Calculated properties

[HSEsol] 2H-silver, biaxially strained by -2% in the (11-20) plane: density of states within about 0.2 eV of the Fermi level = 0.234 states/eV per atom, mean Fermi velocity = 14.79 10⁵ m/s, energy relative to the unstrained cell = 6.619 meV/atom, mean in-plane stress, positive in tension = -3.332 GPa
[N12] Zr6GaZn (No. 187): volume = 20 Å³ per atom
[r2SCAN+D3(BJ)-ATM+SOC] Ag3TaSSe3 (No. 160), biaxially strained by -2.25% in the (0001) plane: energy relative to the unstrained cell = 2.490 meV/atom, mean in-plane stress, positive in tension = -0.615 GPa
[r2SCAN] beta-tellurium trioxide (remark: without LO-TO splitting): highest zone-center phonon frequency = 860 cm⁻¹
[optB88-vdW] Nb2AlC (R-3m), -1.5% biaxial strain in the (0001) plane: density of states within about 0.2 eV of the Fermi level = 0.610 states/eV per atom, mean Fermi velocity = 3.850 10⁵ m/s
[PBEsol] BaSrZn2SiSn (No. 156): lowest optical phonon at the zone centre (negative if imaginary) = 59.39 cm⁻¹, resistivity from phonons at 300 K (in the basal plane) = 49.04 μΩ cm, resistivity from phonons at 300 K (along c) = 393.4 μΩ cm, electron-phonon coupling constant λ = 0.275, electrons' mean free path at 300 K = 7.447 nm
[HSE06+D3(BJ)] LuGaTe3 (Cmc21): theoretical band gap = 0.9 eV
[TASK] Sn2Ge2S3Se (Cm), +2% biaxial strain in the (001) plane, other dimensions held: theoretical smallest direct gap = 0.529 eV
[r2SCAN] Pb2SrS3 (P-3m1) (remark: without LO-TO splitting): highest zone-center phonon frequency = 248 cm⁻¹
[PBEsol] Hg4Si3GeSe4 (Cm): highest zone-centre vibration of the computed cell = 291.6 cm⁻¹
[LAK] dimanganese nitride (Mn2N) (No. 194), pressure: 6 GPa: density of states within about 0.2 eV of the Fermi level = 0.854 states/eV per atom
[LDA] MgMnC2O6 (R-3), -1% biaxial strain in the (10-10) plane: largest spin moment on one atom = 4.812 μB